DFT results

PBEsol gives Y8N7 (Fm-3m) (compare: mixture) an E_g (PBEsol) of 0.00 eV.